## O(2×2)/Ru(0001) surface with hcp-site O at 1/4 ML coverage, N atom (bonded to 2 C and Zr, and to Ru of the surface; one of 2 alike) of intact adsorbed Zr(NMe2)4, adsorbed at an areal density of 0.99/nm²
r2SCAN+rVV10 results
interatomic distance between bonded N and C atoms: 1.47 Å
interatomic distance between bonded N and Zr atoms: 2.42 Å
adsorbate–surface N–Ru bond length: 2.24 Å
height along the surface normal, measured from the adsorbate-free slab's topmost heavy atom: 1.1 Å

## bare CoSi2(111), ending in a Si-Co-Si trilayer, N atom (bonded to 2 C and Si, and to Si of the surface; one of 2 alike) of intact adsorbed SiH2(NMe2)2, coverage 0.91 per nm²
r2SCAN+rVV10 results
remark: partly dissociated, with a bond stretched by over 18%
interatomic distance between bonded N and C atoms: 1.47 Å
interatomic distance between bonded N and Si atoms: 2.05 Å
adsorbate–surface N–Si bond length: 1.85 Å
height along the surface normal, measured from the adsorbate-free slab's topmost heavy atom: 1.9 Å